[r²SCAN] InBPAs [Pmm2, no. 25], neutral phosphorus-on-boron antisite (PB), 32-atom cell: average displacement of first-nearest-neighbor atoms away from the defect site = 0.236 angstrom, largest displacement magnitude among host-lattice atoms = 0.479 angstrom